DFT results

PBEsol on HSE06 geometries run on β-Si3N4 (space group P63/m), O on N's site next to a vacancy of N, charge -1, spin 1/2, on the N site with 3 Si at a mean 1.73 Å and the N site with 3 Si at a mean 1.74 Å, about Cs symmetry, nucleus: N with 3 Si at 1.72 to 1.74 Å, 3.77 Å from the atom with the most spin, mean of 2 alike finished: ¹⁴N Fermi contact hyperfine constant = 2.12 MHz, ¹⁴N dipolar HFCC A_dip (A∥ = A_iso + 2A_dip) = 0.58 MHz, ¹⁴N quadrupole coupling constant e²qQ/h = -2.17 MHz, Voronoi spin population of the atom = 0.017 electrons